DFT results

ScF<sub>3</sub> (P3<sub>1</sub>21) / r²SCAN / total magnetic moment per atom 0.00 μB/atom
Nb<sub>2</sub>V<sub>4</sub>O<sub>9</sub> (P1) / r²SCAN / total magnetic moment per atom 0.00 μB/atom